DFT results

Rb₂SSb₂Te₃ (P1, #1)
functional: r2SCAN+D3(BJ)-ATM
orientationally averaged electronic relative permittivity ε_r,∞: 6.390
isotropically averaged refractive index n(λ → ∞): 2.528

cadmium(II) telluride, +2.25% shear strain between [001] and [110]
functional: PBEsol
remark: doubtful
orientationally averaged electronic relative permittivity ε_r,∞: 9.071
Tr(κ_L)/3 at 300 K: 6.543 W/m·K
direction-averaged lattice contribution to the thermal conductivity at 300 K with every element isotopically pure: 6.697 W/m·K
isotropically averaged refractive index n(λ → ∞): 3.012
measured: unstrained CdTe (F-43m): thermal conductivity 0.06 W/(cm K) (298 K, approximate value), refractive index 2.67 (below the gap); unstrained CdTe (zincblende, F-43m): electronic permittivity 7.1 (300 K)

CaLi₂Na₂P₂ (R3̄m, #166), -0.8% uniaxial strain along [1-100]
functional: r2SCAN+D4
orientationally averaged electronic relative permittivity ε_r,∞: 6.514
isotropically averaged refractive index n(λ → ∞): 2.552

GeMg₂N₄Si (I4̄, #82)
functional: PBEsol+U
orientationally averaged electronic relative permittivity ε_r,∞: 4.752
isotropically averaged refractive index n(λ → ∞): 2.180
refractive index difference n_e − n_o: 0.084